First-principles data

A single germanium impurity atom in FeCo (Fd-3m) was studied in DFT (r2SCAN), where its enthalpy of solution of Ge equals -0.14 eV, its germanium solution energy E_sol at saturation equals 0.27 eV and its relaxation volume of the Ge solute equals 1.7 Å^3.

A single germanium impurity atom in δ-HfN was studied in DFT (r2SCAN), where its enthalpy of solution of Ge equals 3.02 eV, its germanium solution energy E_sol at saturation equals 3.92 eV and its relaxation volume of the Ge solute equals 15.5 Å^3.

Within DFT (r2SCAN), a single germanium impurity atom in MoRu₃ (P-6m2) is found to have an enthalpy of solution of Ge of -0.58 eV, a germanium solution energy E_sol at saturation of 0.04 eV and a relaxation volume of the Ge solute of -1.2 Å^3.

A single germanium impurity atom in FeCo₆ (C2/m) was studied in DFT (r2SCAN), where its enthalpy of solution of Ge equals 0.03 eV, its germanium solution energy E_sol at saturation equals 0.41 eV and its relaxation volume of the Ge solute equals 1.5 Å^3.

A single germanium impurity atom in Hf₂Zr₂N₃ (C2/m) was studied in DFT (r2SCAN), where its enthalpy of solution of Ge equals 1.57 eV, its germanium solution energy E_sol at saturation equals 3.75 eV and its relaxation volume of the Ge solute equals 15.9 Å^3.

A dilute Ge solute in Hf6CN2 (P-31m) was studied in DFT (r2SCAN), where its enthalpy of solution of Ge equals 0.73 eV, its germanium solution energy E_sol at saturation equals 2.65 eV and its relaxation volume of the Ge solute equals 12.4 Å^3.

A dilute Ge solute in FeIr2 (Immm) was studied in DFT (r2SCAN), where its enthalpy of solution of Ge equals -0.14 eV, its germanium solution energy E_sol at saturation equals 0.50 eV and its relaxation volume of the Ge solute equals 0.4 Å^3.

A single germanium impurity atom in Zr₆CN (P-31c) was studied in DFT (r2SCAN), where its enthalpy of solution of Ge equals -0.57 eV, its germanium solution energy E_sol at saturation equals 1.85 eV and its relaxation volume of the Ge solute equals 15.5 Å^3.

A single germanium impurity atom in TiIrSi (Pnma) was studied in DFT (r2SCAN), where its enthalpy of solution of Ge equals -0.43 eV, its germanium solution energy E_sol at saturation equals 0.02 eV and its relaxation volume of the Ge solute equals 2.4 Å^3.

Within DFT (r2SCAN), a single germanium impurity atom in Zr₃AlC (Cmcm) is found to have an enthalpy of solution of Ge of -2.26 eV, a germanium solution energy E_sol at saturation of 0.10 eV and a relaxation volume of the Ge solute of -3.2 Å^3.

A dilute Ge solute in FeIr4 (I4/m) was studied in DFT (r2SCAN), where its enthalpy of solution of Ge equals 0.28 eV, its germanium solution energy E_sol at saturation equals 0.92 eV and its relaxation volume of the Ge solute equals 2.1 Å^3.